Computed values

SevenNet-l3i5 (machine-learned potential) gives Ru3Sb [Pm-3m] (on the lattice of Ni3Sb) a G_VRH of 89.18 GPa, an E_VRH of 252.1 GPa, a c11 of 528.3 GPa, a c12 of 463.5 GPa, a c44 of 170.6 GPa and a VRH Poisson's ratio of 0.413.
PET-OMat-S (machine-learned potential) predicts that B2NP [P3m1] has a mean atomic volume of 8.8 Å^3/atom.
LDA gives MnO6PbTi2 [R3] (remark: doubtful: it includes the strain energy of another functional's geometry) a heat of formation of -2.68 eV/atom.
r²SCAN gives BiCl6Li [R-3] a computed Eg (direct) of 1.000 eV.
optB86b-vdW gives HfZrWMo3 [R3m] (+1.5% biaxial strain in the (0001) plane) an average DOS within approximately ±0.2 eV of the Fermi level of 0.523 states/eV per atom.
MACE-MPA-0 (machine-learned potential) gives BaSrAl2As2 [Pm] an incompressibility of 43 GPa.
PBEsol gives Bi2Cd3Pd3 [Pm] a heat of formation of -0.20 eV/atom.
PBE gives HfSiO4 (hafnium(IV) silicate) [F-43m] (-2.25% equibiaxial strain in (001), other strain components zero) a minimum optical phonon frequency ω_min at the Γ point (imaginary modes negative) of -120.9 cm-1, an average high-frequency dielectric constant of 2.227, a n∞ (orientational average) of 1.492 and a Δn (ne − no) of 0.010. Experiment gives unstrained HfSiO4 (phase not stated) an electronic permittivity of 3.8.